formula & symmetry & system & functional & result \\
\hline
cubic Li$_6$SbO$_5$I & F$\bar{4}$3m, no. 216 & at the lattice parameters of Li$_6$PO$_5$I & r2SCAN & lowest optical phonon at the zone centre (negative if imaginary) 89.83 cm⁻¹; mean electronic relative permittivity 3.464; long-wavelength refractive index (mean over directions) 1.861; birefringence (extraordinary less ordinary index) 0.000 \\
tetragonal YSbO$_4$ & I4$_1$/amd, no. 141 & - & PBEsol & lowest optical phonon at the zone centre (negative if imaginary) 53.83 cm⁻¹; mean electronic relative permittivity 4.056; long-wavelength refractive index (mean over directions) 2.014; birefringence (extraordinary less ordinary index) 0.178 \\
rhombohedral BaBi$_2$S$_4$ & R$\bar{3}$m, no. 166 & - & LDA & lowest optical phonon at the zone centre (negative if imaginary) 34.66 cm⁻¹ \\
tetragonal Ag$_2$Pt$_5$ & I4/mmm, no. 139 & at the lattice parameters of Ag$_2$Ru$_5$ & PBEsol & lowest optical phonon at the zone centre (negative if imaginary) 50.85 cm⁻¹ \\
cinnabar (HgS) & - & (0001) plane strained biaxially by +2% & r2SCAN+D3(BJ) & lowest optical phonon at the zone centre (negative if imaginary) 36.91 cm⁻¹ \\
rhombohedral Zn$_6$PbS$_6$Se & R3m, no. 160 & - & r2SCAN & lowest optical phonon at the zone centre (negative if imaginary) -26.17 cm⁻¹ \\
hexagonal KBC & P6$_3$/mmc, no. 194 & - & PBEsol & lowest optical phonon at the zone centre (negative if imaginary) 103.8 cm⁻¹ \\
orthorhombic LiNbS$_3$ & Amm2, no. 38 & - & PBEsol & lowest optical phonon at the zone centre (negative if imaginary) -135.7 cm⁻¹ \\
tetragonal SrW$_2$Si$_2$C & P4/mmm, no. 123 & - & MACE-MPA-0 (machine-learned potential) & lowest optical phonon at the zone centre (negative if imaginary) 97.72 cm⁻¹ \\
tetragonal Pt$_2$AgAu$_5$ & I4/mmm, no. 139 & - & PET-OMAD-S (machine-learned potential) & lowest optical phonon at the zone centre (negative if imaginary) 67.02 cm⁻¹ \\
ScNbS4 & C2/m & - & MACE-MPA-0 (machine-learned potential) & lowest optical phonon at the zone centre (negative if imaginary) -76.07 cm⁻¹ \\
cubic FrRbTiCl$_6$ & F$\bar{4}$3m, no. 216 & - & PET-MAD-S 1.6 (machine-learned potential) & lowest optical phonon at the zone centre (negative if imaginary) 51.07 cm⁻¹ \\